{"compound": "B substituting for Si in plane 3 (site 2, 4 Si neighbors) at the a-Ti₀.₅₀Si₀.₅₀/Si interface, sample 16", "method": "HSE06 + SOC", "segregation energy from the bulk [eV]": -0.8, "shift of the electron barrier [eV]": 0.347}
{"compound": "B for Ge in plane 1 (site 6, with 1 Ti, 1 Ge and 2 Si as neighbours) at a contact of amorphous Ti0.50(Si,Ge)0.50 on Si0.5Ge0.5, wide sample 6", "method": "r2SCAN (our DFT code, on VASP's structure, k points: 3)", "segregation energy from the bulk [eV]": 0.24, "shift of the electron barrier [eV]": 0.072}
{"compound": "sample 15 of the a-Ti₀.₅₀(Si,Ge)0.50/Si₀.₅Ge₀.₅ contact stack with P in place of Si in the amorphous layer (site 2, coordination shell of 1 Ti, 2 Ge and 2 Si)", "method": "r2SCAN (VASP, unrelaxed, k points: 2)", "segregation energy from the bulk [eV]": -0.52, "shift of the electron barrier [eV]": -0.225}
{"compound": "Ga_Ge on the film side of the a-Ti₀.₃₃(Si,Ge)0.67/Si₀.₅Ge₀.₅ contact (sample 3, site 6, neighbors: 3 Ti + 1 Ge + 2 Si)", "method": "HSE06 + SOC", "segregation energy from the bulk [eV]": -0.86, "shift of the electron barrier [eV]": 0.087}
{"compound": "As-doped a-Ti₀.₅₀Si₀.₅₀/Si contact (wide sample 7, dopant on Si site 23 in the film, next to 7 Ti + 2 Si)", "method": "HSE06 + SOC", "segregation energy from the bulk [eV]": -0.33, "shift of the electron barrier [eV]": 0.004}